First-principles data

With DFT (PBEsol), we obtain for PdTa$_4$ (P$\bar{1}$) a B$_0$ of 212 GPa.
With rev-vdW-DF2, we obtain for PtIrSnO$_6$ (Cm) a near-Fermi-level density of states (DOS, window half-width ≈ 0.4 eV) of 0.475 states/eV per atom, a spin polarization near E$_F$ of -11.81 %, a maximum local spin moment of 0.374 μB and an enthalpy of mixing ΔH$_{mix}$ from the C2/m end members SnPt$_2$O$_6$ and SnIr$_2$O$_6$ of 11.28 meV atom⁻¹.
With hybrid DFT (HSE06), we obtain for the (110) surface of CoPtNi2Al2 (P4mm) (6.0 Å film) (remark: doubtful) a vacuum work function of 4.78 eV.
Calculations on a neutral Yb vacancy in YbPt2 (Fd-3m) (24-atom cell) with DFT-LDA yield a near-Fermi-level density of states (DOS, window half-width ≈ 0.4 eV) of 3.997 states/eV per atom.
With hybrid DFT (HSE06), we obtain for the $\mathrm{Te_{Se}}$ defect in stannite-type copper cadmium tin selenide (sublattice concentration 1/16) (remark: doubtful) a theoretical max. energy gap near E$_F$ of 0.609 eV. Experiment gives undoped Cu2CdSnSe4 (tetragonal, I-42m) a band gap of 0.96 eV.
With PBEsol+SOC, we obtain for the RuMnNbTi (1 1 0) surface (F$\bar{4}$3m) (4.3 Å thick) a net magnetization of 0.56 Bohr magnetons per atom.
With hybrid DFT (HSE06), we obtain for the $\mathrm{Au_{Cu}}$ defect in CuCoIrSi (F$\bar{4}$3m) (sublattice concentration 1/8) a ΔE$_{sub}$ of 2.25 eV.
With DFT (PBEsol), we obtain for the (110) surface of MoFe4 (I4/m) (18.0 Å film) a near-Fermi-level density of states (DOS, window half-width ≈ 0.2 eV) of 0.815 states/eV per atom, a spin polarization near E$_F$ of -3.76 % and a maximum local spin moment of 2.559 μB.
With DFT (r2SCAN), we obtain for the $\mathrm{Se_{Te}}$ defect (site 1 of 3) in a sheet of Ta$_2$Te$_3$ (sublattice concentration 1/18) a ΔE$_{sub}$ of -0.70 eV.
With DFT (r2SCAN), we obtain for the neutral $\mathrm{V_{O}}$ defect (next to 1 Cu and 2 Ir) in CuIrO$_4$ (I4$_1$md) (simulation box of 24 atoms) a near-Fermi-level density of states (DOS, window half-width ≈ 0.4 eV) of 0.592 states/eV per atom.
Calculations on Au substituting for Ag in chalcopyrite AgGaS2 (I-42d) (1 in 8) with DFT (r2SCAN) yield a ΔE$_{sub}$ of 0.75 eV.
Calculations on a neutral Nb vacancy (site 1 of 4) in Ti2Nb4CN5 (P1) (36-atom cell) with BEEF-vdW yield a near-Fermi-level density of states (DOS, window half-width ≈ 0.4 eV) of 0.389 states/eV per atom.